{"compound": "amorphous In-Ga-Zn oxide (In:Ga:Zn = 2:1:1)", "system": "O atom (bonded to 2 In and 2 Zn at 1.94 to 2.25 Å), defect-free, quenched sample 6", "method": "LAK on r2SCAN geometries", "remark": "such values missed their lab check; a learned potential made the glass", "C_Q(¹⁷O) [MHz]": 1.94}
{"compound": "P-doped Si3Ge (P-4m2, 6.25% of Ge sites substituted, 7.5×10²⁰ cm⁻³)", "system": "chemically ordered alloy, periodic neutral impurities, r2SCAN lattice of the undoped host, spin-orbit coupling neglected", "method": "HSE06 on r2SCAN geometries", "remark": "this method missed its lab check", "optical effective mass for E ∥ c (pure host, rigid bands, equal electron count) [m_e]": 0.414, "optical effective mass normal to c of the undoped host at the same electron density in the rigid-band approximation [m_e]": 0.443}
{"compound": "clean CoSi2(111) terminated by a Si-Co-Si trilayer", "system": "inhibitor layer of (dimethylamino)trimethylsilane (bound by SiMe3(NMe2) → SiC5H14N* + H*), inhibitor coverage 0.9 nm⁻² (molecules), 1.10 nm² cell", "method": "r2SCAN+rVV10", "Φ [eV]": 4.31}
{"compound": "dicobalt hexacarbonyl tert-butylacetylene adsorbed on bare Ir(111)", "system": "associative (non-dissociative) adsorption at 0.63 nm⁻²", "method": "r2SCAN+rVV10", "remark": "at best metastable, as a reacted form is lower in r2SCAN+rVV10", "shortest interfacial C-Ir bond, adsorbate C to substrate Ir [Å]": 2.04, "largest change in Co-C bond length on adsorption [Å]": 0.192, "largest change in C-H bond length on adsorption [Å]": 0.149, "maximum change in C–C bond length upon adsorption [Å]": 0.030}
{"compound": "gas-phase elimination of an atomic bromine anion from WCl3Br2⁻ to leave WCl3Br", "method": "ωB97M-V//ωB97X-D3(BJ)", "remark": "not checked against measurements", "dissociation energy D_0 [eV]": 2.36}
{"compound": "gas-phase dissociative ionization e⁻ + Ga(iPr)2 → Ga(iPr)⁺ + iPr + 2 e⁻", "method": "ωB97M-V//ωB97X-D3(BJ)", "remark": "not checked against measurements", "minimum energy thermochemically required for the reaction at 0 K [eV]": 8.07}
{"compound": "Co at the Σ13 (320)[001] symmetric tilt grain boundary in fcc Cu", "system": "substituting for Cu 1.7 Å from the boundary plane, one solute atom per 0.69 nm²", "method": "r2SCAN meta-GGA", "remark": "this method missed its lab check", "segregation energy ΔE_seg from a bulk Cu substitutional site (negative if bound) [eV]": 0.01}
{"compound": "extra H atom at an interstitial site near the amorphous HfO2/amorphous SiO2 interface", "system": "on the a-SiO2 side, 0.7 Å from interface 2, bonds: 1 O at charge +1, 1 Hf at charge -1", "method": "HSE06 hybrid DFT", "remark": "one site in one model; the H stays a proton, with its electrons on the stack's own atoms; this method missed its lab check", "isotropic 177Hf hyperfine parameter at the most spin-polarized atom in charge state 0 [MHz]": 185.0}
{"compound": "alpha-quartz SiO2", "space_group": "P3221", "system": "C on O's site next to C on O's site, charge -1, spin 1/2, about C1 symmetry, nucleus: O with 2 Si at 1.60 to 1.64 Å, 2.86 Å from the atom with the most spin", "method": "HSE06 hybrid DFT", "PAW-sphere p spin population of the atom [electrons]": 0.007}
{"compound": "second transition state in the aqueous cleavage of the Si-O bond of Si(CH2Cl)(OH)2-OSiH3 (a cluster model of a low-k film or a silane's monolayer) by F⁻", "system": "3 further explicit waters, etchant at 1 mol/L, associative path; at this point: Si-O breaks", "method": "ωB97M-V/SMD//B3LYP-D4", "bond order (Wiberg) of the Si–O linkage to the departing fragment": 0.19, "q_IAO(central Si) [e]": 1.85, "charge of the departing O atom in the intrinsic atomic orbital basis [e]": -1.04}
{"compound": "aqueous cleavage of the Si-O bond of Si(CH=CH2)(OH)2-OSiH3 (a cluster model of a low-k film or a silane's monolayer) by OH⁻", "system": "associative attack at 1 molar etchant, with 3 more water molecules included explicitly", "method": "ωB97M-V/C-PCM//B3LYP-D4", "remark": "this method missed its lab check", "overall free-energy barrier ΔG‡ (25 °C, largest climb from the reactants or any earlier minimum) [kJ mol⁻¹]": 50.5, "log10 of the Eyring rate constant per bond (s⁻¹) at 25 °C and 1 M etchant": 3.9}
{"compound": "second intermediate in the aqueous cleavage of the Si-O bond of Si(OH)3-OGa(OH)2(H2O) (a cluster model of a silicate of Ga) by HF2⁻", "system": "3 further explicit waters, etchant at 1 mol/L, associative path; at this point: adduct", "method": "ωB97M-V/SMD//B3LYP-D4", "bond order (Wiberg) of the Si–O linkage to the departing fragment": 0.46, "q_IAO(central Si) [e]": 1.92, "charge of the departing O atom in the intrinsic atomic orbital basis [e]": -0.84, "Si–F Wiberg index for the newly created bond": 0.50}
{"compound": "α-Al2O3", "space_group": "R-3c", "system": "tungsten at the aluminum position", "method": "r2SCAN meta-GGA", "remark": "this charge state isn't settled", "minimum W–O interatomic distance in charge state -2 [Å]": 2.11, "magnitude of the W displacement from its lattice site for defect charge -2 [Å]": 0.11, "minimum W–O interatomic distance in charge state -4 [Å]": 2.08, "magnitude of the W displacement from its lattice site for defect charge -4 [Å]": 0.36}
{"compound": "bare NiAl (110) substrate", "system": "surface Al atom (bonded to 6 Ni and 2 Al, and to C of the adsorbate; 0.2 Å above the adsorbate-free surface's top heavy atom) beside intact adsorbed CF3, adsorption density 1.08 nm⁻²", "method": "r2SCAN ΔSCF on r2SCAN+rVV10 geometries", "remark": "its lab check passed, but had no case like this; at best metastable, as a reacted form is lower", "XPS chemical shift of Al 2p3/2 from the substrate component [eV]": -0.17, "Al 2p3/2 initial-state shift vs. the substrate line [eV]": -0.12, "Al 2p3/2 final-state shift vs. the substrate line [eV]": -0.05}
{"compound": "amorphous InGaZnO4 (a-InGaZnO4)", "system": "Ga atom (bonded to 4 O; 3.31 Å from the defect) at interstitial H (charge +1; as a hydroxyl; nearest metals In at 2.6 Å, In at 2.6 Å, In at 2.8 Å, Ga at 3.3 Å and In at 3.3 Å)", "method": "LAK on r2SCAN geometries", "remark": "such values missed their lab check; a learned potential made the glass", "nuclear quadrupole coupling constant C_Q of ⁷¹Ga [MHz]": -11.9}
{"compound": "amorphous mixed oxide of indium, gallium and zinc in the atomic proportions 1:4:1", "system": "Ga atom (neighbours O at 1.85, 1.85, 1.88 and 1.88 Å; nearest metal Ga at 3.02 Å; 2.41 Å from the defect) at an O vacancy holding two H (charge +1; as two H on metals; the missing O was bonded to 3 Ga and 1 Zn; nearest metals Ga at 1.8 Å, Ga at 2.0 Å, Ga at 2.4 Å, Zn at 2.5 Å and Ga at 3.5 Å)", "method": "r2SCAN meta-GGA", "remark": "a learned potential made the glass; the structure isn't a minimum in HSE06; this method's Ga and In couplings were 30 to 70% too small in two measured radicals; the isotropic part lacks core polarization; this form is never the stable one in HSE06", "isotropic hyperfine parameter for ⁶⁹Ga [MHz]": -16.2, "⁶⁹Ga hyperfine tensor eigenvalue closest to zero [MHz]": -15.7, "⁶⁹Ga HFC tensor principal value of intermediate magnitude [MHz]": -16.3, "gallium-69 principal hyperfine parameter A of largest magnitude [MHz]": -16.5}
{"compound": "amorphous In-Ga-Zn oxide (In:Ga:Zn = 2:3:1)", "system": "In atom (neighbours O at 2.07, 2.08, 2.11, 2.20, 2.27 and 2.35 Å; nearest metal In at 3.03 Å; 3.05 Å from the defect) at interstitial H (charge +1; as a hydroxyl; nearest metals In at 2.7 Å, In at 2.8 Å, In at 2.9 Å, In at 2.9 Å and In at 3.0 Å)", "method": "r2SCAN ΔSCF", "remark": "not checked against measurements; a learned potential made the glass; without the cell's charged background, about 0.2 eV higher per unit of positive charge", "ΔBE(In 3d) relative to the In mean in the defect-free film [eV]": 0.07}
{"compound": "polar orthorhombic (Pca21) Hf0.5Zr0.5O2 with Ba on 3.12% of the cation sites and compensating vacancies on 1.56% of the O sites", "system": "(001) film at 0% biaxial strain, one quasi-random Zr16Hf15BaO63 cell, single domain, axis 1 the long one and 3 along the polarization as counted from fluorite", "method": "DFT-LDA", "remark": "not checked against measurements", "stiffness matrix element C44 [GPa]": 88, "stiffness matrix element C55 [GPa]": 90, "stiffness matrix element C66 [GPa]": 122}
{"compound": "Cl substituting for Cu at the coincidence interface of Al-terminated θ-CuAl2(001) with TiN(001)", "system": "areal solute density 1/0.72 nm⁻², commensurate 1:4 surface cells, θ = 0°, ε(TiN) = 0.3%, 0.3%", "method": "r2SCAN meta-GGA", "remark": "this method missed its lab check; an idealized interface, with no sites tried inside the TiN", "ΔW_sep per solute atom (Rice-Wang), solute on the TiN fracture surface, negative for embrittlement [eV]": -2.50, "change in work of separation per unit area, solute on the TiN fracture surface [J/m^2]": -0.56}
{"compound": "one Rh atom on free-standing pristine monolayer GaSe", "method": "r2SCAN+rVV10", "remark": "this method missed its lab check", "E_bind at the most favourable binding site, free-atom reference, positive when bound [eV]": 5.01, "saddle-point energy for permeation relative to the free atom [eV]": -2.64, "relative energy of the deepest site (zero: Rh atom in its bulk) [eV]": 0.77, "transition-state energy for passing through the sheet, relative to bulk Rh [eV]": 3.15}
{"compound": "bare RuAl (110) substrate", "system": "Ru atom (in C8H10O2Ru; bonded to 6 C, and to 2 Al of the surface) of reacted tricarbonyl(2,3-dimethylbutadiene)ruthenium (split into C8H10O2Ru (on Al and Ru) and CO (on Ru)), adsorption density 1.00 nm⁻²", "method": "r2SCAN+rVV10", "remark": "other products may be lower", "min. Ru-C bond distance [Å]": 1.99, "longest Ru-C bond distance [Å]": 2.32, "shortest Ru–Al_surf bond distance [Å]": 2.57, "length of the longest bond from ruthenium to surface aluminum [Å]": 2.58, "z coordinate relative to the highest non-hydrogen atom of the slab without adsorbate [Å]": 2.1}
{"compound": "NiSi", "space_group": "Pnma", "system": "freestanding (100) thin film (t = 0.77 nm), 12 atomic planes, both surfaces ending in Si 0.87 Å above the adjacent Ni plane as cut, ordered F overlayer adsorbed on the upper surface at a coverage of 5.4 atoms nm⁻²", "method": "r2SCAN meta-GGA", "F height above the topmost atom of the film [Å]": 1.55, "minimum distance between adsorbed F and its nearest Si neighbor [Å]": 1.60}
{"compound": "amorphous HfO2 with 6.7 OH per nm²", "system": "tetrakis(ethylmethylamido)hafnium adsorbed on a full inhibitor layer of butanethiol (bound by BuSH + OH* → C4H9S* + H2O; 3.3 per nm²), 1.19 nm² cell", "method": "rev-vdW-DF2//r2SCAN+rVV10", "remark": "not checked against measurements; one patch of a glass that a learned potential made", "E_ads of the molecule (negative = bound) [eV]": -0.77}
{"compound": "bare Mo(110) as against amorphous SiO2 with 4.1 × 10¹⁴ OH/cm²", "system": "initial uptake of MoCl5 after the inhibitor trichloro(propyl)silane (100 Pa; a full layer wherever it stays), gas-phase precursor at a pressure of 10 Pa", "method": "transition-state theory on rev-vdW-DF2//r2SCAN+rVV10 (no better than guessing on published processes)", "remark": "this method missed its lab check on sticking probabilities; first steps on ideal surfaces, not a film's selectivity; one patch of a glass that a learned potential made; the limits are for a further step that takes 1 s or no time; the slab has a lower form; this approach missed its lab check on selectivity; uptake on Mo(110) is rough; uptake on SiO2 may be too low", "lower limit of log10 of the uptake-rate ratio Mo(110)/SiO2 at 250 °C": 0.9, "upper limit of log10(R_Mo(110)/R_SiO2) for uptake at 250 °C": 2.0}